DFT results

Within SevenNet-0 (machine-learned potential), Mn₂FePt₄Ni₄ [Immm, orthorhombic] (remark: doubtful: it relaxed to a cell whose proportions differ from the given one's by over 8%) is found to have a heat of formation of -0.13 eV atom⁻¹.
A Seᵢ⁰ center in Hg₆SSe₅ [Cm, monoclinic] (supercell size: 24 atoms) was studied in HSE06, where its calculated largest gap near E_F equals 0.392 eV and its calculated energy of the lowest unoccupied state relative to the highest occupied state equals 0.392 eV.
A neutral Y vacancy in Y3IrRhPtZn3 [P3] (27-atom cell, from the pure elements) was studied in LDA (remark: doubtful: it includes the strain energy of another functional's geometry), where its E_form equals 4.89 eV.
Within PBEsol+SOC, the (11-20) CoRhF₆ surface [R-3, rhombohedral] (thickness t = 5.0 Å) is found to have a D(E) averaged from about 0.2 eV below to about 0.2 eV above E_F of 0.685 states/eV per atom, a largest local magnetic moment (spin contribution) of 2.857 μB and a maximum absolute local orbital moment of 0.135 μB.
Within PBEsol, an As(S) center (next to 3 Mg and 3 Pb) in Mg₂Pb₃S₃Se₂ [C2/m, monoclinic] (1 out of 9) is found to have a substitution energy of 1.97 eV.
Within v2-sregTM, a (101)-cut slab of TaAu (approx. thickness: 8 Å, orientation: {221} (parent cubic basis), substitution: Hg for outermost Au) is found to have a D(E) averaged from about 0.2 eV below to about 0.2 eV above E_F of 0.722 states/eV per atom.
A neutral As vacancy in Sc3CAs [Cmcm] (30-atom cell, from the pure elements) was studied in rMS-RPBEl (remark: doubtful: it includes the strain energy of another functional's geometry), where its E_form equals 3.64 eV.
An Al(Si) center in CaPd₂GeSi [I4mm, tetragonal] (1 out of 5) was studied in r²SCAN+SOC (remark: doubtful: it includes the strain energy of another functional's geometry), where its substitution energy equals 0.07 eV.
Within PET-OMat-S (machine-learned potential), a neutral C interstitial in Sc2As [P-62m] (27-atom cell, Sc-rich) is found to have an E_form of 0.59 eV.
Within optB88-vdW, a Zn(Ga) center (site 1 of 3) in In₃Ga₃As₂Sb₄ [Pmm2, orthorhombic] (1 out of 6) is found to have a calculated energy of the lowest unoccupied state relative to the highest occupied state of 0.000 eV.
A (001)-cut slab of PtNi₂ (ca. 11 Å thick, outermost nickel exchanged for copper) was studied in HSE12s, where its calculated band gap equals 0.00 eV.
A Nᵢ⁰ center in CrAu₃ [I4/mmm, tetragonal] (supercell size: 32 atoms) was studied in PBEsol, where its D(E) averaged from about 0.4 eV below to about 0.4 eV above E_F equals 0.395 states/eV per atom, its spin polarisation of the electronic states near the Fermi level equals -2.37 %, its total spin moment m_s of the cell equals 2.658 μB and its largest local magnetic moment (spin contribution) equals 3.570 μB.
the (010) titanium monosilicide surface [Cmcm, orthorhombic] (thickness t = 18.6 Å) was studied in vdW-DF2, where its surface energy σ equals 1.55 J m⁻².
Ga substituting for In (next to 4 Bi and 2 Te) in In3BiTe2 [I4/mmm] (1 in 15) was studied in r2SCAN, where its D(E) averaged from about 0.4 eV below to about 0.4 eV above E_F equals 0.337 states/eV per atom.
Within HSE06, the (11-20) TlCdCrCl₆ surface [P312, trigonal] (thickness t = 13.0 Å) is found to have an ionization energy of 8.01 eV.
Within PBEsol, ScInSe₂ [R3m, rhombohedral] is found to have a softest optical mode frequency at q = 0 (negative if unstable) of 50.29 cm⁻¹.
An Al(Ga) center in CoGaSn [F-43m, cubic] (1 out of 8) was studied in PBEsol+DMFT, where its maximum long-time d-shell magnetic moment in the paramagnetic phase equals 0.158 μB and its instantaneous d-shell moment (maximum over sites) equals 1.344 μB.
Within LDA, ScZr₄N₅ [I4/m, tetragonal] is found to have a D(E) averaged from about 0.2 eV below to about 0.2 eV above E_F of 0.281 states/eV per atom.
the (001) LaCrF₆ surface [Fm-3m, cubic] (thickness t = 4.2 Å) was studied in PBEsol, where its ionization energy equals 5.03 eV.
Within HSE06, a Ge(Sn)⁰ center in Yb₂SnGe₂ [P4/mbm, tetragonal] (supercell size: 30 atoms) (remark: doubtful) is found to have a D(E) averaged from about 0.4 eV below to about 0.4 eV above E_F of 0.360 states/eV per atom.
A Pt(Sn)⁰ center in HfSnPtS₆ [P3m1, trigonal] (36-atom supercell, referenced to the pure elements) was studied in PBEsol (remark: doubtful: it includes the strain energy of another functional's geometry), where its E_form equals -0.18 eV.
The (010) surface of W3B [Cmcm] (9.2 Å film) was studied in r2SCAN, where its mean nearest-neighbour distance equals 2.316 Å, its distance between the top and bottom atomic planes of the slab equals 7.647 Å and its shortest interatomic distance equals 2.258 Å.
Within r2SCAN, a Se(In)⁰ center in a sheet of InSe₂ (In-rich case, periodic cell with 24 atoms) is found to have an E_form of 3.57 eV.
An As(Te) center (next to 1 Sn, 1 Ti and 1 Zr) in Zr₂TiSnTe₈ [P2/m, monoclinic] (1 out of 16) was studied in HSE06+D3(BJ), where its D(E) averaged from about 0.4 eV below to about 0.4 eV above E_F equals 0.322 states/eV per atom.